First-principles data

Q: What does PBEsol give for the (100) facet of SrPd2Ge2 (I4/mmm) (6.6 Å thin film)?
A: The E_surf is 1.04 J/m^2.

Task: estimate the vdW-DF-C09 result for Sc5RuPd4 (P4/mmm) (remark: doubtful: it includes the strain energy of another functional's geometry).
Answer: formation energy -0.89 eV/atom

Q: What does MACE-MPA-0 (machine-learned potential) give for Nb6Co5Rh (C2/m)?
A: The highest Γ-point phonon frequency of the simulation cell is 226.3 cm-1.

Q: What does r2SCAN give for the (110) surface of IrCo2Ga (F-43m) (4.1 Å film)?
A: The average nearest-neighbor distance ⟨d_NN⟩ is 2.469 Å, the vertical distance between the film's topmost and bottommost nuclei is 2.610 Å and the shortest interatomic contact is 2.428 Å.

Q: What does mTASK give for Y4GaAsS2 (P2/m)?
A: The near-Fermi-level density of states (DOS, window half-width ≈ 0.4 eV) is 0.193 states/eV per atom.

Q: What does HSE06 give for a neutral Li_i center in InMnGaF6 (P312) (27 atoms per supercell)?
A: The calculated energy gap between occupied and unoccupied states is 1.589 eV, the cell spin magnetic moment is 14 Bohr magnetons and the maximum local spin moment is 4.642 Bohr magnetons.

Q: What does optB88-vdW give for a neutral V_Sc center (12-fold site) in Sc6RuBi2 (P-62m) (relative to the pure elements, supercell of 27 atoms) (remark: doubtful: it includes the strain energy of another functional's geometry)?
A: The E_form is 1.81 eV.

Task: estimate the HSE12s result for InBi4Se7 (P-3m1).
Answer: near-Fermi-level density of states (DOS, window half-width ≈ 0.4 eV) 0.231 states/eV per atom

Task: estimate the r2SCAN+D3(BJ) result for a neutral V_Ta center in TaSn2S2Se4 (P3m1) (relative to the pure elements, supercell of 36 atoms).
Answer: E_form 3.03 eV

Task: estimate the PET-OMat-S (machine-learned potential) result for a Fe_Ni center in TiCoNi2 (P4/mmm) (substitution level 1/16).
Answer: substitution energy E_sub 0.57 eV

Q: What does PBEsol give for a neutral Zr-on-Mg antisite (site 4 of 5) in CaMg14Zr (P4/mmm) (32-atom cell, from the pure elements)?
A: The E_form is 0.25 eV.

Q: What does MACE-MPA-0 (machine-learned potential) give for a neutral Pd-on-Cr antisite in CrPd6Sn (P4/mmm) (32-atom cell, from the pure elements)?
A: The E_form is 0.22 eV.